Crystal, Symmetry, Case, Method, Remark, Result
Sr5N2Se2, "C2/m, monoclinic", "(100)-oriented surface, 11.5 Å thin film", HSEsol, -, calculated smallest direct gap 1.691 eV
alpha-trilithium nitride, -, "O-on-N substitution (O(N)), sublattice concentration 1/8", WC, doubtful: it includes the strain energy of another functional's geometry, substitution energy E_sub -3.00 eV
ZnWN2, "P63/mmc, hexagonal", "(11-20)-oriented surface, 7.2 Å thin film", mBEEF, -, electron affinity 3.68 eV
ordered Hf0.25Zr0.75O2, "C222, orthorhombic", -, DFT-r2SCAN, -, length of lattice vector a 5.665 angstrom; lattice parameter b 10.65 angstrom; cell parameter along the c axis 5.665 angstrom; density ρ 5.637 g/cm³; mean NN distance 2.065 angstrom; mean interatomic distance between hafnium and its 6 nearest neighbouring atoms 2.078 angstrom
ordered In0.4Al0.6P0.2As0.8, "I-4m2, tetragonal", "neutral interstitial As (As(i)), 30-atom supercell, referenced to the pure elements", DFT-PBEsol, -, formation energy E_f 2.61 eV
ZrTi2Sn2S10, "C2/m, monoclinic", "nanosheet, layer number N = 1", rVV10, -, orientationally averaged effective hole mass (harmonic average) 0.419 m_e
ordered Cd0.875Hg0.125S0.5Se0.5, "P1, triclinic", "neutral vacancy on the Se sublattice (V(Se)) (site 2 of 4), periodic cell with 32 atoms", DFT-r2SCAN, -, average outward displacement of the defect's nearest neighbors -0.270 angstrom; largest displacement magnitude among host-lattice atoms 0.757 angstrom
Fe2Pd3Ni, -, "(100) surface slab, t_film ≈ 12 Å, surface ∥ parent {112}_tet", BLYP, -, magnetic moment per atom 1.32 μ_B/atom
ZrNiGe2, "P4/nmm, tetragonal", "neutral Zr on the Ni site (Zr(Ni)), periodic cell with 32 atoms", DFT (LDA), -, density of states within about 0.4 eV of the Fermi energy 0.541 states/eV per atom
Mg6Pd2AlGa, Pmm2, -, optB88-vdW, doubtful: it includes the strain energy of another functional's geometry, mixing enthalpy with respect to Pmmn Mg3PdGa and Pmmn Mg3PdAl 1.152 meV/atom
Cu3BiS4, "I-42m, tetragonal", -, vdW-DF3-opt1, -, density of states within about 0.4 eV of the Fermi energy 0.593 states/eV per atom
ScZr4N5, -, "(110) surface slab, t_film ≈ 10 Å, surface ∥ parent {210}_cubic", rev-vdW-DF2, -, density of states within about 0.2 eV of the Fermi energy 0.351 states/eV per atom
Ga5Al2N7, R3m, "In substituting for Ga (site 1 of 5), 5% In", DFT-HSE06, -, length of lattice vector a 3.166 angstrom; cell parameter along the c axis 54.32 angstrom; average of the 4 shortest interatomic distances from the doping site 2.084 angstrom; relative variation of the volume per atom 1.219 %
Ba6Mg2In, "Fmmm, orthorhombic", "(100)-oriented surface, 6.1 Å thin film", r2SCAN+SOC, -, density of states within about 0.2 eV of the Fermi energy 1.010 states/eV per atom
SrRh2SiGe, "Cmme, orthorhombic", "As-on-Si substitution (As(Si)), sublattice concentration 1/6", r2SCAN+SOC, -, density of states within about 0.4 eV of the Fermi energy 0.514 states/eV per atom
RbAg2Cl3, Immm, "(010) surface, 8.2 Å film", DFT (LDA), -, ionization energy 6.00 eV